Simulation summary

Calculations on Ag substituting for Cu at the (211) twin boundary in θ-CuAl2 (substituting for Cu 3.1 Å from the boundary plane, one solute atom per 0.74 nm²) with r2SCAN (remark: not checked against measurements) yield a segregation energy E<sub>seg</sub> (zero: solute substituting in bulk CuAl<sub>2</sub>, negative: bound) of 0.08 eV.
With r2SCAN, we obtain for a pair made of boron at the silicon position and a vacant silicon site in zinc-blende Si<sub>0.5</sub>Ge<sub>0.5</sub> (ordered alloy, total magnetic moment 0 μB for q = +1 and 1 μB for q = 0) (remark: the same atoms are lower as another defect; one charge would lose its carrier to a band; such values missed their lab check) an E<sub>rel</sub> (q = +1, from the q = 0 geometry) of 0.05 eV, a Huang–Rhys factor on the q = +1 potential energy surface, starting from the q = 0 structure of 4.9, an effective vibrational energy ħΩ of the charge +1 state along the +1/0 configuration coordinate of 11 meV, an E<sub>rel</sub> (q = 0, from the q = +1 geometry) of 0.06 eV, a Huang–Rhys factor on the q = 0 potential energy surface, starting from the q = +1 structure of 5.1 and an effective vibrational energy ħΩ of the charge 0 state along the +1/0 configuration coordinate of 11 meV.
With DD-PBE0 on HSE06 geometries, we obtain for a pair made of calcium at the aluminum position and a vacant oxygen site in sapphire (Al<sub>2</sub>O<sub>3</sub>) (charge +2, spin 1/2, about C1 symmetry, nucleus: Al with 6 O at 1.85 to 1.95 Å, 1.94 Å from the atom with the most spin) a ²⁷Al nuclear quadrupole coupling constant (NQCC) of 5.43 MHz and a Voronoi spin population of the atom of -0.005 electrons.
With ωB97M-V//ωB97X-D3(BJ), we obtain for gaseous BMe2(CH2Ph) (name: (benzyl)dimethylborane) a C 2p character of the vertically ionized orbital of 93 % and an rms radius of the hole orbital for vertical ionization of 2.1 angstrom.
With r²SCAN+rVV10, we obtain for the band of the bend of OH bonded to Si (one mode per cell) at the reacting site after the step O-HfCl(OH)2* + H2O → O-Hf(OH)3* + HCl (earlier: HfCl4 binds at O-H and loses Cl as HCl, then H2O replaces the grafted group's Cl with OH, releasing HCl (twice)) on SiO<sub>2</sub>(101) (α-cristobalite, 4.9 single silanols/nm²) (1.6 nm² per periodic cell) (remark: not checked against measurements; the product may have lower forms) an out-of-plane IR intensity per cell of 31 km/mol.
Calculations on a slab model of the tetragonal ZrO<sub>2</sub> (001) surface (P42/nmc, free-standing, 6 cation layers) (indices for (a, b, c) = (3.6, 3.6, 5.2) Å, 1 NH<sub>3</sub>(ads) per 26 Å² on each side) with LDA on r²SCAN+rVV10 geometries (remark: not checked against measurements; the film left that phase as it relaxed, and what it became depends on the search; the bare film is only metastable) yield an adsorption energy per NH<sub>3</sub> relative to the bare film (negative if favorable) of -1.740 eV.
With r²SCAN+rVV10 with HSE06 band edges, we obtain for ruthenium at the aluminum position in ordered Ga<sub>0.5</sub>Al<sub>0.5</sub>Sb (No. 115) (ordered alloy) (remark: spin-orbit coupling matters here, and is left out; less sure for a partly filled d or f shell) a (+/0) thermodynamic transition level above the valence band edge of 0.57 eV, a donor ionization energy (+/0) of 0.52 eV, an acceptor ionization energy (0/−) of 0.88 eV and a (0/−) thermodynamic transition level below the conduction band edge of 0.21 eV.
With RPBE on r²SCAN geometries, we obtain for zirconium at the aluminum position in ScAl (No. 221) (remark: not checked against measurements) a solution energy of Zr relative to bulk Zr and bulk Al of 0.55 eV.
Calculations on cleavage of SiH<sub>3</sub>CH<sub>3</sub>* into SiH<sub>2</sub>CH<sub>3</sub>* + H* on a tetragonal MoSi<sub>2</sub>(112) slab terminated by Si and pre-covered by 6.5 CH<sub>3</sub> per nm² (slab cell with a surface area of 1.24 nm²) with rev-vdW-DF2 (remark: this method missed its lab check on clean surfaces' barriers; the surface itself rearranges; an adsorbed state may be short-lived; the layer has a lower arrangement that the search missed; the barrier may be far too high, as the path may not begin at the reactant's lowest pose; counts from the reactant's rearranged layer; the top may be too high, as its layer is in a higher form than the reactant's; may include a further rebuilding of the surface; the barrier may be far too high, as the top wasn't joined to the reactant; no saddle, as the path falls straight to the products) yield a maximum energy along the proposed path relative to the separately adsorbed products of 1.10 eV.
Calculations on an O atom (bonded to 3 In; 3.04 Å from the defect) at an O vacancy with one H 3.1 Å away (charge -1; as H on metal; the missing O was bonded to 4 In; the metals nearest to the vacant site are In at 1.7 Å, In at 1.9 Å, In at 2.2 Å, In at 3.1 Å and In at 3.7 Å) in amorphous InGaZnO_x (In/Ga/Zn molar ratio 10/1/1) with LAK on r²SCAN geometries (remark: such values missed their lab check; a learned potential made the glass; it may ionize in a larger cell; metals trap two of the electrons, and in HSE06 such forms are almost never as stable as charge +1) yield an oxygen-17 quadrupolar coupling C_Q of -3.85 MHz.
With PBEsol ΔSCF on r²SCAN+rVV10 geometries, we obtain for a Si atom (bonded to 3 H and Si; 2.1 Å above the adsorbate-free surface's top heavy atom) of intact adsorbed Si2H6 on fluorinated monoclinic HfO<sub>2</sub>(001) with 7.6 × 10¹⁴ bridging F atoms/cm² (adsorbate coverage of 0.95 per nm²) (remark: its lab check passed, but had no case like this; one of several forms of this termination; the surface is metastable, as it has a lower form) a Si 2p3/2 core ionization energy (relative to the vacuum level of the surface with no adsorbate, calibrated using one experimental peak) of 106.24 eV.
With DD-RSH-CAM, we obtain for rhodium at the gallium position in α-Ga<sub>2</sub>O<sub>3</sub> (No. 167) (remark: the carriers may be the host's own; a charge may not be stable; a further charge may be stable) an upper limit of the stable charge-state range of 4 e.
With r2SCAN, we obtain for an O atom (bonded to 2 In and 2 Zn; 2.91 Å from the defect) at an O vacancy (charge +2; the missing O was bonded to 3 In and 1 Zn; nearest metals In at 2.0 Å, Zn at 2.4 Å, In at 2.5 Å, In at 2.6 Å and Zn at 3.2 Å) in amorphous ternary oxide containing indium and zinc in a mole ratio of 2 to 1 (remark: such values missed their lab check; a learned potential made the glass; the sign means little, as η is near 1) an oxygen-17 quadrupolar coupling C_Q of 1.94 MHz and an electric-field-gradient (EFG) asymmetry η of 0.94.
Calculations on the aqueous oxidation of the Ge-H bond of Ge(GeH3)(SiH3)2-H (a cluster model of SiGe) by HO2⁻ (3 further explicit waters, etchant at 1 mol/L, one-step oxidation) with ωB97M-V/SMD//B3LYP-D4 (remark: this method missed its lab check; the change with temperature is unreliable; probably too high, as this functional overestimates saddles with a long O-O bond; ωB97M-V's barriers for Ge and SiGe are far above those from measured etch rates) yield a Gibbs free energy of activation ΔG‡ at 80 °C for the greatest climb from the reactants or any previously reached minimum of 139.5 kJ/mol and a log10 of the Eyring rate constant per bond (s⁻¹) at 80 °C and 1 M etchant of -7.8.
With ωB97M-V/SMD//B3LYP-D4, we obtain for HCl attack on a Ge(SiH<sub>3</sub>)<sub>3</sub>-OH cluster representing SiGe with Ge–O bond rupture in aqueous medium (associative reaction path, 1 M etchant as a preformed complex, 3 added explicit waters) (remark: this method missed its lab check; no saddle was found, so a constrained structure stands in for it) a relative electronic energy of TS2 (Ge-O scission, separated reactants as zero) of -63.9 kJ/mol.
With a mean-field microkinetic model on optB88-vdW//rev-vdW-DF2 (worse than guessing on published processes), we obtain for thermal ALD of CuAl on Al/Cu-terminated η2-CuAl(001) (axes b < c < a) from Cu(P(CH3)3)(acac), then Al(N(CH3)2)3, then H2 (doses: 10 Pa for 2 s then 100 Pa for 10 s then 100 Pa for 10 s, with 5 s purges, acac: acetylacetonate) (remark: this model missed its lab check; growth from the precursor alone may be false; the model has no sink for the precursor's carbon, so any that stays limits growth; saturation is unsure, as dense layers rebuild the surface; no growth of CuAl, with solid Al2O3 favoured; that may be false, as this functional puts deposition too far uphill; the co-reactant alone keeps depositing its own metal) a net per-cycle Al growth at 100 °C of 0.00 atoms/nm², a net per-cycle Cu growth at 100 °C of 0.00 atoms/nm², a net per-cycle Al growth at 200 °C of 0.00 atoms/nm² and a net per-cycle Cu growth at 200 °C of 0.083 atoms/nm².